Computed values

As₂Ba₃S₈ (P3̄m1, no. 164)
functional: HSE06
calculated VBM–CBM gap: 2.18 eV

Mg6Pt2In (Immm)
functional: r2SCAN
volume-normalised absorption cross-section of a small spherical particle in water over 400–700 nm: 18 μm²/μm³
volume-normalised absorption cross-section of a small spherical particle in water over 700–1350 nm: 2.9 μm²/μm³

BiPtSi (R3̄m, no. 166)
functional: r²SCAN+rVV10
average Bader volume per Pt atom: 24.5 Å³
average Bader volume per Si atom: 11.0 Å³
average Bader volume per Bi atom: 28.8 Å³

ILi₂O₆Sc (R3, no. 146)
functional: r2SCAN
hole effective mass mh* in the (001) plane: 6.1 m_0
hole effective mass along the c axis: 3.4 m_0

Cs3Rh2O6 (R-3)
functional: HSE06
calculated Eg^dir: 0.43 eV

Gd2PoS2 (P-3m1)
functional: r²SCAN+rVV10 shifted to the HSE06 gap
index of refraction at 589 nm for light polarized perpendicular to the c-axis: 3.04
refractive index at 589 nm for light polarized along c: 3.01

F₉Fe₃Tl (Amm2, no. 38)
functional: HSE06
calculated VBM–CBM gap: 1.20 eV

AcCe₂NpO₈ (Pmmm, no. 47)
functional: r²SCAN shifted to the HSE06 gap
threshold energy for direct absorption of 1 per micrometer: 2.92 eV
calculated energy difference ΔE (absorption onset minus band gap): 0.09 eV
threshold energy for direct absorption of 10 per micrometer: 3.12 eV
direct contribution to the absorption coefficient at 589 nm: 0.00 per μm
ideal PCE at 0.5 μm absorber thickness (direct transitions only): 5.3 %